Within ωB97X-D3(BJ), gaseous GaH2Me⁻ (doublet, anion of: dihydrido(methyl)gallium) is found to have a Ga-H distance (center to ligand) of 1.624 Å, a Ga-C distance of 2.038 Å, a C-Ga-H angle of 112 degrees and a H-Ga-H angle of 112 degrees.
Within DD-PBE0 on HSE06 geometries, P_{Si}–V_{N} in beta-Si3N4 (space group P6_3/m) (charge +1, spin 1/2, on the N site with 3 Si at a mean 1.74 Å, about C1 symmetry, nucleus: Si with 4 N at 1.73 Å, 5.89 Å from the atom with the most spin) (remark: this charge is never the stable one; the isotropic part lacks core polarization) is found to have an isotropic ²⁹Si hyperfine coupling a of -16.2 MHz and an axial ²⁹Si hyperfine coupling b (A∥ = a + 2b) of -1.58 MHz.
the gas-phase reaction GeCl3(dmae) → GeCl3 + dmae (dmae: 2-dimethylaminoethoxo) was studied in a collision-limit estimate on CCSD(T)//PBE0-D3(BJ) (remark: not checked against measurements), where its log10 of an upper bound on the high-pressure rate constant in s⁻¹ (200 °C) equals -21.9, its log10 of an upper bound on the high-pressure rate constant in s⁻¹ (300 °C) equals -14.4 and its log10 of an upper bound on the high-pressure rate constant in s⁻¹ (400 °C) equals -9.2.
Within r2SCAN+rVV10//rev-vdW-DF2, Cu(hfac)2 adsorbed on Al-terminated θ-CuAl2(001) precovered with 2.7 CH3 per nm² (1.83 nm² cell, hfac: hexafluoroacetylacetonate) (remark: the same calculation in rev-vdW-DF2 missed its lab check on clean surfaces; the surface itself rearranges; it may split as it lands) is found to have an adsorption energy (negative if bound) of -6.44 eV and a change in adsorption energy from the clean surface (positive if weaker) of 0.07 eV.
Within ωB97X-D3(BJ), the transition state of the gas-phase ligand exchange Ir(CH2CHCH2)(CO)3 + Al(CH3)3 → Ir(CH3)(CO)3 + Al(CH2CHCH2)(CH3)2 (singlet path) is found to have a Al-C distance (forming bond) of 2.15 Å and a Al-C Mayer bond order (forming bond) of 0.74.
Within harmonic transition-state theory on optB88-vdW//rev-vdW-DF2, the reaction PhEt* → cyclo[C(CHCH3)CHCHCHCHCH]* + H* on Mo(111) (PhEt: ethylbenzene) (remark: the same calculation in rev-vdW-DF2 missed its lab check on barriers) is found to have a log10 of the forward rate constant in s⁻¹ (200 °C) of 10.9, a log10 of the forward rate constant in s⁻¹ (300 °C) of 11.3, a log10 of the forward rate constant in s⁻¹ (400 °C) of 11.5, a log10 of the backward rate constant in s⁻¹ (300 °C, per site at unit coverages) of 6.2 and a log10 of the reaction probability per collision from the gas (300 °C) of 0.0.
the aqueous reaction HF + Si(OH)3(OGa(OH)2(H2O)) → Si(OH)4 + GaF(OH)2(H2O) (undissociated molecules at 1 mol/L in pure water, no explicit solvent) was studied in ωB97M-V/C-PCM//B3LYP-D4 (remark: checked against only a few measurements), where its Gibbs energy of reaction at 25 °C equals -22.4 kJ/mol.
Within r2SCAN, a peroxide center from intrinsic hole trapping in amorphous InGaZnO4 (q = +2) (average over VBM sites, EF at the CBM, referenced to the pristine film) (remark: a learned potential made the glass; not checked against measurements, and a related check on crystals missed) is found to have a formation energy (charge +2) of 3.00 eV.
Within PBE0-D3(BJ), the gas-phase reaction GaH2(OMe) → GaH + MeOH (remark: not checked against measurements) is found to have an activation enthalpy at 298 K (one step) of 222.4 kJ/mol and an activation entropy at 298 K and 1 bar (one step) of 12 J/(mol K).
Within PBEsol (partly with r2SCAN force constants) + T-matrix and Boltzmann transport, S_{As} in GaAs (net charge +1 per defect, number density 1 x 10^20/cm^3, scattering by free charge carriers excluded) (remark: the same calculation in r2SCAN missed its lab check on dopants that give free carriers; the defect's scattering is probably a little low) is found to have a mean phonon-defect scattering rate (0.5 THz) of 0.0070 ns⁻¹, a mean phonon-defect scattering rate (1 THz) of 0.13 ns⁻¹, a mean phonon-defect scattering rate (1.5 THz) of 1.3 ns⁻¹, a mean phonon-defect scattering rate (2 THz) of 9.3 ns⁻¹, a mean phonon-defect scattering rate (3 THz) of 11 ns⁻¹ and a mean phonon-defect scattering rate (4 THz) of 7.7 ns⁻¹.
[Sn(NH2OH)(H2O)5]²⁺(aq) (distorted pentagonal pyramidal, singlet, ligand bound by 1 O on N, protonated at amine N; ligand, in any protonation state: hydroxylamine) was studied in ωB97M-V/SMD//B3LYP-D4 with no outer waters, where its HOMO energy equals -9.836 eV, its LUMO energy (may be a diffuse state) equals 0.543 eV, its continuum solvation energy equals -834.4 kJ/mol and its dipole moment (about the center of mass) equals 5.18 D.
Within harmonic transition-state theory on r2SCAN+rVV10//rev-vdW-DF2, the reaction CH3NH2* → CH3NH* + H* on Si-terminated tetragonal MoSi2(112) (remark: the same calculation in rev-vdW-DF2 missed its lab check on barriers) is found to have a log10 of the forward rate constant in s⁻¹ (200 °C) of 4.3, a log10 of the forward rate constant in s⁻¹ (300 °C) of 5.8, a log10 of the forward rate constant in s⁻¹ (400 °C) of 6.8, a log10 of the backward rate constant in s⁻¹ (300 °C, per site at unit coverages) of -0.4 and a log10 of the reaction probability per collision from the gas (300 °C) of -0.1.
Within rev-vdW-DF2, the transfer of SiI from adsorbed cyclo[C(CH2CH3)(SiI)CHCHCHCH] to the Si-terminated (111) face of NiSi2 to leave an adsorbed EtCp ligand (remark: not checked against measurements) is found to have a reaction energy (each species adsorbed separately) of 0.13 eV.
RbTe6 (space group C2/c) (r2SCAN structure, axes b < a < c) was studied in r2SCAN + SOC + Boltzmann transport with a constant mean free path (remark: not checked against measurements; without dispersion, so weakly bound layers or chains may lie too far apart), where its transverse orbital magnetoresistance Δρ/ρ (averaged over three axes, with field times mean free path at 100 T nm) equals 2.6 %, its transverse orbital magnetoresistance Δρ/ρ (averaged over three axes, with field times mean free path at 1000 T nm) equals 150 %, its longitudinal orbital magnetoresistance Δρ/ρ (averaged over three axes, with field times mean free path at 100 T nm) equals 1.4 % and its longitudinal orbital magnetoresistance Δρ/ρ (averaged over three axes, with field times mean free path at 1000 T nm) equals 62 %.
The etch step (*Si)2(*SiH)SiH + NH3(g) → (*Si)2SiH(NH2) + *SiH2 (NH3 breaking the Si-Si dimer bond) on Si(100)-(2×1) passivated with one H per dimer atom (two per dimer) (lateral cell area of 1.18 nm²) was studied in rev-vdW-DF2//r2SCAN+rVV10 (remark: r2SCAN+rVV10 missed its lab check on barriers), where its activation barrier (from the adsorbed state) equals 0.92 eV, its transition-state energy (relative to the separated reactants) equals 0.72 eV, its reverse barrier equals 1.02 eV and its overall barrier (largest rise from any state to a later one) equals 0.92 eV.
Within r2SCAN+rVV10, TMA on the clean GaN(10-10) surface (coverage 1.01 × 10¹⁴ cm⁻², molecular state) (remark: partly dissociated, with a bond stretched by over 18%; at best metastable, as a reacted form is lower in r2SCAN+rVV10) is found to have a shortest bond from adsorbate C to surface Ga of 2.00 Å, a shortest bond from adsorbate Al to surface N of 1.89 Å, a largest change in Al-C bond length on adsorption of 0.512 Å and a largest change in C-H bond length on adsorption of 0.011 Å.